Calculations on the removal of one surface atom as SiBr2(g) on initially bare Si(111), with adatoms and rest atoms (2×2), after adsorbing 7.8 HBr per nm² (1.53 nm² cell) with rev-vdW-DF2//r2SCAN+rVV10 (remark: not checked against measurements; a rebuilt layer, which a real surface needn't reach; an upper bound) yield an E_removal (easiest site found, any ligands from the surface) of 1.26 eV.

With RPBE//r2SCAN+rVV10, we obtain for the removal of one surface atom as GeO(g) on Ge(100)-(2×1):Cl (one Cl per dimer atom) with 6.3 O per nm² adsorbed (periodic surface cell, 1.28 nm² in area) (remark: not checked against measurements; a rebuilt layer, which a real surface needn't reach; an upper bound) an E_removal (easiest site found, any ligands from the surface) of 1.25 eV.

Calculations on the removal of one surface atom as H2O(g) on HF-treated TiO2 anatase (001) (bare before treatment, 5.5 HF/nm² adsorbed) (periodic surface cell, 1.28 nm² in area) with rev-vdW-DF2//r2SCAN+rVV10 (remark: not checked against measurements; a rebuilt layer, which a real surface needn't reach; an upper bound; the starting surface has a lower form) yield an E_removal (easiest site found, any ligands from the surface) of 0.98 eV.

Calculations on the removal of one surface atom as SrF2(g) on clean SrO-terminated tetragonal SrTiO3(001) surface after substitution of 0.8 O nm⁻² by 2 F each (periodic surface cell, 1.21 nm² in area) with RPBE//r2SCAN+rVV10 (remark: not checked against measurements; an upper bound) yield an E_removal (easiest site found, any ligands from the surface) of 3.98 eV.